tetragonal (P42/nmc) HfO2 with Nd on 6.25% of the cation sites and compensating vacancies on 1.56% of the O sites, clamped to the polar phase's (111) plane at 0% biaxial strain, in its own lowest orientation, one quasi-random Hf30Nd2O63 cell / r²SCAN+rVV10 (remark: the tetragonal cell is distorted, and is tetragonal only on average) / average bond length of Nd 2.408 Å